Calculated properties

r²SCAN+rVV10 predicts that a surface O atom (bonded to 2 Ga, and to Hf of the adsorbate; 0.1 Å below the adsorbate-free surface's top heavy atom; one of 2 alike) beside intact adsorbed HfCp(NMe2)3 on bare β-Ga2O3(010) (coverage 0.73 per nm²) (remark: the surface is metastable, as it has a lower form; partly dissociated, with a bond stretched by over 18%; a bond of the surface opens) has a d_min(O–Ga) of 1.88 Å, a distance from O to its farthest bonded Ga neighbor of 1.95 Å and a r(O_surf–Hf_ads) of 2.02 Å.